Computed values

transition-state theory on r²SCAN+rVV10 run on single Cu adatom on W(110) with Zn in a quarter of its top layer (remark: not checked against measurements; the added element's arrangement is assumed; the prefactor is assumed, and may be tenfold off) finished: kex per path, adatom ↔ surface atom (T = 25 °C) = 15 s⁻¹, kex per path, adatom ↔ surface atom (T = 100 °C) = 4100 s⁻¹, kex per path, adatom ↔ surface atom (T = 250 °C) = 2.6e+06 s⁻¹, kex per path, adatom ↔ surface atom (T = 400 °C) = 1e+08 s⁻¹
HSE06 on r²SCAN geometries run on amorphous In-Ga oxide (In:Ga = 2:1), O atom (bonded to 1 In and 2 Ga; 2.90 Å from the defect) at an O vacancy holding one H (charge -1; as H on metal; the missing O was bonded to 1 In and 2 Ga; nearest metals Ga at 1.8 Å, Ga at 2.0 Å, In at 2.4 Å, Ga at 2.8 Å and In at 3.1 Å) (remark: such values missed their lab check; a learned potential made the glass; it may ionize in a larger cell; metals trap two of the electrons, and in HSE06 such forms are almost never as stable as charge +1) finished: NQCC C_Q for ¹⁷O = 5.31 MHz
r²SCAN+rVV10//rev-vdW-DF2 run on elementary reaction Ni(CH₃N(CH₃)CH₂CHN(CH₃)CH₃)Cl₂* → NiCl₂* + CH₃N(CH₃)CH₂CHN(CH₃)CH₃* on the Al termination of NiAl(100) (remark: the same calculation in rev-vdW-DF2 missed its lab check; the saddle has no imaginary mode on a rigid slab; an earlier saddle may be higher) finished: energy barrier for the surface reaction from the adsorbed initial state = 0.29 eV
ωB97M-V//r²SCAN+rVV10 run on Cl2 adsorbed on bare In0.5Ga0.5As(110), coverage 0.69 per nm², intact (remark: the same calculation in r2SCAN+rVV10 missed its lab check; the alloy is an ordered stand-in; at best metastable, as a reacted form is lower in r2SCAN+rVV10) finished: energy of adsorption, negative when adsorption is favorable = 0.00 eV
DFT-r2SCAN run on added nitrogen atom in amorphous TaC, in one simulation cell, at the energetically most favorable site, 1.92, 2.05 and 2.06 Å from neighboring Ta atoms (remark: a most stable site has a host atom moved to another place, and a lower one may have been missed; a learned potential made the glass) finished: N vib. freq. (lowest of 3, fixed host) = 272 cm-1, middle of the three N normal-mode frequencies in a rigid host = 443 cm-1, highest of the three N vibrational frequencies with host atoms fixed = 767 cm-1
r²SCAN+rVV10 run on palladium cluster (n = 4) on a monolayer MoTe₂ support (remark: this method missed its lab check; reactions weren't searched for, so a lower one may exist) finished: energy of the configuration with broken surface bonds relative to the lowest-energy intact one = -0.86 eV
LC-ωPBE-D3(BJ)/SMD//B3LYP-D4 with no outer waters run on aqueous conversion of [Sc(SO4)(OH)(H2O)5] (pentagonal bipyramidal, singlet, ligand bound by 1 sulfuryl O) to [Sc(SO4)(OH)(H2O)3] (octahedral, singlet, ligand bound by 2 sulfuryl O), balanced by liquid water; ligand, in any protonation state: sulfate (remark: not checked against measurements) finished: Gibbs energy change under standard-state conditions at 25 °C = -18.7 kJ mol⁻¹
HSE06 on r²SCAN geometries run on cubic BN (F-43m) with Si on 1.56% of the B sites (1.3×10²¹ cm⁻³), periodic array of neutral dopants, at the undoped r2SCAN lattice, no spin-orbit coupling (remark: this method missed its lab check) finished: theoretical shift in band-gap energy when the undoped host is given as many electrons, balanced by a uniform positive background charge = -0.063 eV, optical mass m_opt with the donors replaced by host atoms and jellium at the same free-electron count = 0.400 m₀, bare plasma energy of the jellium-doped host at the same electron density = 2.14 eV
HSE06 on r²SCAN geometries run on amorphous In-Ga-Zn-O (In:Ga:Zn = 1:2:1), O atom (bonded to 1 In, 1 Ga and 2 Zn; 2.73 Å from the defect) at an O vacancy with one H 3.9 Å away (charge -1; as H on metal; the missing O was bonded to 1 In, 2 Ga and 1 Zn; the metals nearest to the vacant site are Ga at 1.8 Å, In at 2.0 Å, In at 2.2 Å, Zn at 2.5 Å and In at 3.2 Å) (remark: such values missed their lab check; a learned potential made the glass; the structure isn't a minimum in HSE06; metals trap two of the electrons, and in HSE06 such forms are almost never as stable as charge +1) finished: NQCC C_Q for ¹⁷O = -2.22 MHz
PBEsol on HSE06 geometries run on wurtzite GaN, substitutional Fe on the Ga site paired with substitutional Mg on the Ga site (Fe_Ga–Mg_Ga), charge -1, spin 5/2, about Cs symmetry, nucleus: Mg with 4 N at 2.03 to 2.05 Å, part of the defect, 3.16 Å from the atom with the most spin (remark: the sign means little, as η is near 1) finished: ²⁵Mg nuclear quadrupole coupling constant = -1.48 MHz
RPBE//r²SCAN+rVV10 run on initially bare diamond(100), with symmetric dimers (2×1), after adsorbing 11.9 Cl per nm², reaction 1/2 Cl2(g) → Cl(surface), 1.01 nm² cell (remark: r2SCAN+rVV10 missed its lab check on metals; r2SCAN+rVV10's magnetism here may be an artefact) finished: mean energy of reaction for building up this coverage from zero = -0.71 eV, interval-averaged reaction energy (coverage from 7.9/nm² to the current coverage) = 0.91 eV
r²SCAN+rVV10//rev-vdW-DF2 run on reaction Zr(CH3)2Cp2* → Zr(cyclo[CCHCHCHCH])(CH3)2(Cp)* + H* on Si-terminated ZrSi2(021) (axes c < a < b) (remark: this method puts whole depositions too far uphill) finished: ΔE_rxn (species adsorbed separately) = -0.83 eV
harmonic transition-state theory on rev-vdW-DF2 run on F-transfer step from adsorbed AlF₂ to the Rh(100) surface, AlF₂* → AlF* + F* (remark: this method missed its lab check on barriers) finished: log10 k_fwd (s⁻¹) at 200 °C = 3.5, log10 k_fwd (s⁻¹) at 300 °C = 5.1, log10 k_fwd (s⁻¹) at 400 °C = 6.2, log₁₀(k_−1/s⁻¹), reverse step, per site with θ = 1 for each reacting adsorbate, T = 300 °C = 9.8
PBEsol on r²SCAN geometries run on tetragonal Ru₂Al₃ [I4/mmm], Mo solute, rich limits from the elemental reference phases or the onset of spontaneous vacancy formation, neglecting secondary compound phases (remark: the same calculation in r2SCAN missed its lab check) finished: Ru-rich equilibrium activation enthalpy of diffusion via V_Al, with its most stable site as the zero of energy = 2.84 eV, activation energy for Al-vacancy-mediated diffusion at equilibrium under Al-rich conditions, referenced to the most stable site = 4.91 eV
HSE06 + a hydrogenic model with r²SCAN's band mass run on cubic ordered In₀.₂₅Al₀.₇₅As [P4̄3m], interstitial Na (Naᵢ), chemically ordered alloy (remark: a lower state may be missing; this method missed its lab check) finished: trap level Et − Ev (1+/0) = 2.10 eV, trap depth Ec − Et (1+/0) = 0.06 eV
r²SCAN+rVV10 run on Al4Sb3As [P-43m], Ta on Al's site, an ordered alloy finished: minimum Ta–As interatomic distance in charge state +2 = 2.54 angstrom, distance of the Ta atom from the lattice site, charge +2 = 0.08 angstrom, minimum Ta–As interatomic distance in charge state +1 = 2.55 angstrom, distance of the Ta atom from the lattice site, charge +1 = 0.11 angstrom, minimum Ta–As interatomic distance in charge state 0 = 2.57 angstrom, distance of the Ta atom from the lattice site, charge 0 = 0.09 angstrom